When a surface O atom (bonded to 4 Zn; 0.1 Å below the adsorbate-free surface's top heavy atom) beside reacted NF3 (split into FN (on O) and 2 × F (on Zn)) on ZnO(10-10) (wurtzite, clean surface) (adsorbate coverage of 0.75 per nm²) is calculated with r2SCAN+rVV10 (remark: other products may be lower), the shortest bond length O-Zn is 1.93 Å and the longest bond length O-Zn is 2.09 Å.
We ran PW6B95-D3(BJ)//ωB97X-D3(BJ) on the reaction of SiCl3F with HF to form SiCl2F2 and HCl in the gas phase (remark: the same calculation in ωB97M-V missed its lab check on activation energies) and found that its activation enthalpy at 298 K (from separated reactants, singlet path) is 111.2 kJ/mol.
When CdZrO3 with the perovskite structure (fully optimized at 0 GPa, space group R3c, pseudocubic axes chosen so that a ≤ b ≤ c) is calculated with DFT (PBEsol) (remark: the same calculation in r2SCAN+rVV10 missed its lab check), the soft-mode share of the ionic permittivity along a is 0.15 and the soft-mode share of the ionic permittivity along b is 0.15.
When CO on chlorinated α-Al2O3(0001) whose surface carries 5.1 terminal Cl and 5.1 bridging OH groups per square nanometre (undissociated, 0.73 molecules/nm²) is calculated with RPBE-D3//r2SCAN+rVV10 (remark: not checked against measurements), the adsorption energy (negative if bound) is -0.19 eV.
When Zr-for-Se substitution in a freestanding 2H-phase WSe2 monolayer is calculated with rev-vdW-DF2 (remark: such values missed their lab check), the transition level above valence band (+1/0) is -0.06 eV, the transition level below conduction band (+1/0) is 1.66 eV and the transition level relative to the vacuum level (+1/0) is -5.37 eV.
When perovskite CaTiO3 with 2 Nd substituting for Ca and 1 Ca vacancy per 8 formula units (most stable arrangement identified, unstressed, Pmm2 (No. 25)) is calculated with r2SCAN+rVV10 (remark: not checked against measurements; 4f levels left out), the share of O in the valence band edge is 0.96 and the share of Ti in the conduction band edge is 0.93.
We ran HSE06 hybrid DFT on a vacancy–Mn defect pair (Va_N–Mn_Ga) in wurtzite GaN (μ_tot(q = 0) = 5 μB, μ_tot(q = -1) = 4 μB) (remark: such barriers missed their lab check, and real ones can be far lower) and found that its classical capture barrier from the configuration-coordinate curves (electron capture at charge 0) is 0.12 eV, its Marcus capture barrier (electron capture at charge 0) is 0.12 eV, its classical capture barrier from the configuration-coordinate curves (hole capture at charge -1) is 2.37 eV and its Marcus capture barrier (hole capture at charge -1) is 1.97 eV.
When gaseous GaF(OH) (name: fluoro(hydroxo)gallium) is calculated with binary-encounter-Bethe (BEB) theory on G0W0 levels//ωB97X-D3(BJ) (remark: not checked against measurements), the total electron-impact ionization cross section at 10 eV is 0.0268 Å², the total electron-impact ionization cross section at 12 eV is 0.150 Å², the total electron-impact ionization cross section at 15 eV is 0.589 Å², the total electron-impact ionization cross section at 20 eV is 1.77 Å², the total electron-impact ionization cross section at 30 eV is 3.53 Å² and the total electron-impact ionization cross section at 50 eV is 5.39 Å².
We ran r2SCAN meta-GGA on a Rh substitutional on Ge in rutile GeO2 (P4_2/mnm) (μ_tot(q = 0) = 1 μB, μ_tot(q = -1) = 0 μB) (remark: this method missed its lab check) and found that its transition level above valence band (0/-1) is 1.37 eV and its transition level below conduction band (0/-1) is 1.13 eV.
We ran RPBE//r2SCAN+rVV10 on the etch step (*N)2SnF2 + HF(g) + H2O(g) → (*N)SnF3···*NH + H2O(g) (HF adding across the Sn-N back bond, with H2O as the proton's relay; once the site has reacted with 1 HF; Sn in place of the reacting Si atom; the site also has a dative bond to *NH2) on NH2/NH-terminated β-Si3N4(0001) (6.0 NH2/nm², 6.0 NH/nm²) (computational cell spanning 1.50 nm² in the surface plane) (remark: not checked against measurements; a proton is already shared or passed in the adsorbed state) and found that its co-adsorption energy of both molecules before reaction (negative if bound) is -0.63 eV.
We ran r2SCAN ΔSCF on r2SCAN+rVV10 geometries on an Al atom (in C2H6Al; bonded to H and C, and to 2 O of the surface) of the adsorbed product of the step O-AlEt2* → O-AlHEt* + CH2=CH2 (earlier: AlEt3 monomer binds at O-H and loses Et as C2H6) on SiO2(101) (α-cristobalite, single SiOH: 4.9 nm⁻²) (adsorbate coverage of 0.61 per nm²) (remark: not checked against measurements; the product may have lower forms) and found that its core-level Al 2p3/2 binding-energy shift (relative to Al bonded to 3 C in gaseous AlEt3) is 0.29 eV, its initial-state part of the Al 2p3/2 shift (relative to Al bonded to 3 C in gaseous AlEt3) is 0.78 eV and its final-state (screening) part of the Al 2p3/2 shift (relative to Al bonded to 3 C in gaseous AlEt3) is -0.49 eV.
When the reaction Ge-S + HCl → Ge-Cl + H-S of one molecule with one Ge-S bond in amorphous phase of GeS2 (pre-reaction complex at one 2.35 Å bond chosen for a low-energy transition state, attacked Ge bonded to 2 S, leaving S bonded to 2 Ge, Ge–S–Ge angle 83°) is calculated with r2SCAN+rVV10 (remark: a learned potential made the glass), the Bader charge of the attacked Ge is 0.91 e, the Bader charge of the leaving S is -0.78 e, the Bader charge of the molecule's Cl is -0.34 e and the Bader charge of the transferred H is 0.34 e.
When interstitial Pd in amorphous InGaZnO4 (charge state +2, averaged over cells) is calculated with r2SCAN meta-GGA (remark: a learned potential made the glass; a saddle is unconfirmed), the Bader charge of Pd (at the transition state of migration) is 0.80 e, the net spin moment (at the transition state of migration) is 0.0 μB, the distance from Pd to its nearest atom (at the transition state of migration) is 1.99 Å and the strain energy of the glass (at the transition state of migration) is 3.60 eV.
When the elementary step CH3CCH* → CH3C* + CH* on CoSi2(110) with mixed Co/Si termination is calculated with harmonic transition-state theory on r2SCAN+rVV10//rev-vdW-DF2 (remark: the same calculation in rev-vdW-DF2 missed its lab check on barriers), the log10 of the forward rate constant in s⁻¹ (200 °C) is -7.3, the log10 of the forward rate constant in s⁻¹ (300 °C) is -3.7, the log10 of the forward rate constant in s⁻¹ (400 °C) is -1.2, the log10 of the backward rate constant in s⁻¹ (300 °C, per site at unit coverages) is -3.1 and the log10 of the reaction probability per collision from the gas (300 °C) is 0.0.
We ran r2SCAN meta-GGA on Mn migration by the interstitial mechanism in HfB2 (P6/mmm) and found that its magnetic moment of Mn (in the lowest state) is 1.79 μB, its relaxation volume (in the lowest state) is 24.2 Å³ and its shortest Mn-B distance (in the lowest state) is 1.90 Å.
We ran optB86b-vdW on a bilayer of GaSe-type Ga2SeTe (Se-Ga-Ga-Te from the bottom) on ZrSe2 sliding from AbC AbbA to AbC BccB stacking (sites lettered from the bottom, anions in capitals, strained to a common lattice) (remark: not checked against measurements; rough, as the gap is nearly or fully closed; sensitive to the choice of valence shells) and found that its interlayer binding energy (in AbC AbbA stacking) is 20.79 meV/Å², its sliding barrier (out of AbC AbbA stacking) is 30.16 meV per unit cell, its sliding barrier per area (out of AbC AbbA stacking) is 2.352 meV/Å², its sliding barrier (out of AbC BccB stacking) is 6.23 meV per unit cell and its peak interlayer shear stress (out of AbC AbbA stacking) is 455 MPa.
When BCl3 on an otherwise clean Ru(10-10) surface (undissociated, 1.09 molecules/nm²) is calculated with vdW-DF2 (remark: the same calculation in r2SCAN+rVV10 missed its lab check; at best metastable, as a reacted form is lower in r2SCAN+rVV10), the adsorption energy (negative if bound) is -1.07 eV.
When the band of the Si-O stretch of O bonded to two Hf and Si (one mode per cell) at the reacting site after the step O-H* + SiMe3(NMe2) → O-SiMe3* + HNMe2 on hydroxylated monoclinic HfO2(-111) slab carrying 2.3 bridging and 2.3 terminal OH groups per square nanometer (cell covering 1.3 square nanometres) is calculated with DFT (PBEsol) (remark: not checked against measurements; the product may have lower forms; rough, from few k-points), the infrared intensity (per cell, summed over both in-plane directions) is 6.8 km/mol.
When a Ta substitutional on Al in wurtzite AlN (P6_3mc) (1×10²⁰ defects per cm³ in the +1 charge state, 1 unpaired spin each, without phonon-carrier scattering, isotropic average) is calculated with PBEsol (partly with r2SCAN force constants) + T-matrix and Boltzmann transport (remark: the same calculation in r2SCAN missed its lab check on dopants that give free carriers; leaves out scattering by the defect's spin or reorientation; from a small supercell, whose images affect the defect strongly; the force constants are rough; sensitive to a small gap between the defect's levels), the lattice thermal conductivity at 300 K (with only the defect's mass change) is 113 W/(m K).
We ran r2SCAN on HSE06 geometries on a N–C defect pair (N_O–C_O) in monoclinic ZrO2 (charge +2, spin 1/2, on the O site with 3 Zr at a mean 2.09 Å and the O site with 3 Zr at a mean 2.09 Å, about C1 symmetry, nucleus: N with 1 C at 1.23 Å and 3 Zr at 2.28 to 2.66 Å, part of the defect, 1.23 Å from the atom with the most spin) and found that its quadrupole coupling eQVzz/h of ¹⁴N is 2.18 MHz and its net spin on the atom (in its Voronoi cell) is 0.196 electrons.
We ran TASK on near-interface oxygen vacancy in a-HfO2/a-SiO2 (distance from interface 1 into the amorphous SiO2: 5.5 Å) (remark: one site in one model; the same calculation in HSE06 missed its lab check) and found that its transition level above valence band of amorphous HfO2 (+2/0) is 0.97 eV.
We ran RPBE//r2SCAN+rVV10 on the ligand transfer F* + SiHCl(CH3)2 → Cl* + SiHF(CH3)2, which hands Cl to a top Pb atom (originally bonded to 7 F) on β-PbF2(111) (1.35 nm² cell) (remark: r2SCAN+rVV10 missed its lab check on barriers; a more strongly bound state lies off this path) and found that its overall barrier (largest rise from any state to a later one, desorption included) is 0.84 eV.
When the etch step NF3(g) → 2 F (each on 1 Sn) + NF (on 1 O) (NF3 breaking its N-F bond) on clean rutile SnO2(110) surface (computational cell spanning 1.29 nm² in the surface plane) is calculated with transition-state theory on rev-vdW-DF2//r2SCAN+rVV10 (remark: not checked against measurements; sensitive to the slab's thickness), the log10 of the rate of crossing the barrier in s⁻¹ (from the gas at 1 Torr, per free site, 250 °C) is 3.7, the log10 of the rate of crossing the barrier in s⁻¹ (from the gas at 1 Torr, per free site, 600 °C) is 3.1, the log10 of the rate constant of crossing the barrier in s⁻¹ (from the adsorbed state, 25 °C) is 11.0, the log10 of the rate constant of crossing the barrier in s⁻¹ (from the adsorbed state, 250 °C) is 11.5 and the log10 of the rate constant of crossing the barrier in s⁻¹ (from the adsorbed state, 600 °C) is 11.8.
We ran HSE06-D3(BJ)//r2SCAN+rVV10 on the reaction Co(dmae)2* → Co vacancy + Co(dmae)2(g) (dmae = 2-dimethylaminoethoxide) at a top Co atom (originally bonded to 5 Cl) on CoCl2(10-14) (simulation cell with a 1.49 nm² cross-section parallel to the surface) (remark: not checked against measurements) and found that its desorption energy of the etch product is 3.84 eV.